1. monoclinic zirconia, chromium atom occupying a zirconium lattice site, total magnetic moment 2 μB for q = 0 and 3 μB for q = -1: DFT (r2SCAN) (remark: such values missed their lab check) Franck–Condon relaxation energy in charge state 0 after a vertical transition from charge state -1 0.92 eV, Huang–Rhys S of the final charge state 0 after a vertical transition at the geometry of charge state -1 18, ħω_eff, charge state q = 0, along the 0/-1 configuration coordinate 44 meV, Franck–Condon relaxation energy in charge state -1 after a vertical transition from charge state 0 1.11 eV, Huang–Rhys S of the final charge state -1 after a vertical transition at the geometry of charge state 0 22, ħω_eff, charge state q = -1, along the 0/-1 configuration coordinate 44 meV